1. Si0.5Ge0.5(100), with OH on each dimer's Si and H on its Ge, on alternate sides of the row, band of the Si-O stretch of OH bonded to Si (mixed with the motion of the slab's own bonds; bend of OH bonded to Si; the higher in wavenumber of 2 such; one mode per cell), A_cell = 1.2 nm²: rev-vdW-DF2 (remark: one random arrangement of the alloy) mean bond length ⟨r⟩ of the stretching bonds 1.677 angstrom
2. amorphous SiO2 with a surface OH density of 4.1 nm⁻², band of the C-H stretch of CH3 bonded to N (2 modes per cell) at the reacting site before the step O-H* + O-SiMe2(NMe2)* → (O)2SiMe2* + HNMe2 (earlier: SiMe2(NMe2)2 binds at O-H and loses NMe2 as HNMe2), A_cell = 1.5 nm²: PBEsol (remark: one small patch, and a learned potential made the glass) mean bond length ⟨r⟩ of the stretching bonds 1.105 angstrom
3. hydroxylated (-111) surface of monoclinic HfO2 with 2.3 terminal OH/nm² and 2.3 bridging OH/nm², band of the O-H stretch of hydrogen-bonded OH bonded to two Hf (one mode per cell) at the reacting site after the step O-H* + SiMe2(NMe2)2 → O-SiMe2(NMe2)* + HNMe2, A_cell = 1.3 nm²: r2SCAN+rVV10 (remark: the product may have lower forms) mean bond length ⟨r⟩ of the stretching bonds 0.975 angstrom, longitudinal interatomic force constant (Cartesian IFC) of the bond 43.4 eV/Å², H···O H-bond distance 2.08 angstrom
4. Si(001)(2×1)-H, band of the Si-H stretch of SiH bonded to two Si (one mode per cell) at the reacting site after the step H* + H* → H2(g) (with both atoms from the first of two neighbouring top atoms that aren't dimerised (SiH-H and SiH-H); each site atom also has an outer H), A_cell = 2.4 nm²: rev-vdW-DF2 (remark: the product may have lower forms) mean bond length ⟨r⟩ of the stretching bonds 1.505 angstrom
5. AlN(10-10) slab with a single H adsorbed on every top-layer N and a single NH2 on every top-layer Al, band of the Al-N stretch of NH2 bonded to Al (mixed with the motion of the slab's own bonds; the lower in wavenumber of 2 such; 2 modes per cell) at the reacting site before the step N-H* + MoO2Cl2 → N-MoO2Cl* + HCl, A_cell = 0.9 nm²: r2SCAN+rVV10 mean bond length ⟨r⟩ of the stretching bonds 1.829 angstrom, longitudinal interatomic force constant (Cartesian IFC) of the bond 15.4 eV/Å², proportion of the band due to the named motion 67 %
6. β-Si3N4(0001) functionalized with NH2 at 6.0/nm² and NH at 6.0/nm², band of the antisymmetric N-C stretch of CH3 bonded to N (mixed with the skeletal bend at Si bonded to C and three N; 2 modes per cell) at the reacting site after the step N-H* + SiMe2(NMe2)2 → N-SiMe(NMe2)2* + CH4, A_cell = 1.5 nm²: rev-vdW-DF2 (remark: the product may have lower forms) mean bond length ⟨r⟩ of the stretching bonds 1.453 angstrom
7. hydroxylated m-ZrO2(-111) surface at a bridging OH coverage of 4.5 nm⁻², band of the O-H stretch of OH bonded to two Zr (the higher in wavenumber of 2 such; one mode per cell) at the reacting site after the step O-H* + HfCl4 → O-HfCl3* + HCl, A_cell = 1.3 nm²: PBEsol (remark: the product may have lower forms) mean bond length ⟨r⟩ of the stretching bonds 0.976 angstrom
8. GaAs(100)-(2×2), ending in As-S pairs, band of the As-S stretch of S bonded to As and two Ga (mixed with the symmetric Ga-S stretch of S bonded to As and two Ga; one mode per cell), A_cell = 1.3 nm²: rev-vdW-DF2 mean bond length ⟨r⟩ of the stretching bonds 2.373 angstrom
9. bare α-Al2O3(0001) slab, band of the antisymmetric Si-C stretch of CH3 bonded to Si (mixed with the rock of CH3 bonded to Si; one mode per cell) at the reacting site after the step SiMe3(NMe2) → SiMe3* + NMe2*, A_cell = 1.4 nm²: r2SCAN+rVV10 (remark: the product may have lower forms) mean bond length ⟨r⟩ of the stretching bonds 1.863 angstrom, longitudinal interatomic force constant (Cartesian IFC) of the bond 14.8 eV/Å², proportion of the band due to the named motion 43 %
10. otherwise H-covered Ge(110), band of the Ge-Si stretch of SiH3 bonded to Ge (one mode per cell) at the reacting site after the step SiH4(g) → SiH3* + H* (at two bonded surface atoms (bare Ge and bare Ge)), 1.4 nm² cell: PBEsol (remark: the product may have lower forms) mean bond length ⟨r⟩ of the stretching bonds 2.390 angstrom
11. hydroxylated cubic bixbyite In2O3(111) at a bridging OH coverage of 3.4 per nm², band of the Mo-Cl stretch of Cl bonded to Mo (mixed with the skeletal bend at Mo bonded to Cl and three O; one mode per cell) at the reacting site after the step O-H* + MoO2Cl2 → O-MoO2Cl* + HCl, A_cell = 1.8 nm²: PBEsol (remark: the product may have lower forms) mean bond length ⟨r⟩ of the stretching bonds 2.258 angstrom
12. bare Ru(0001), band of the symmetric C-H stretch of CH3 bonded to C (one mode per cell) at the reacting site after the step EtSH → SEt* + H* (EtSH dissociates at a bond to H), 1.0 nm² cell: PBEsol (remark: the product may have lower forms) mean bond length ⟨r⟩ of the stretching bonds 1.104 angstrom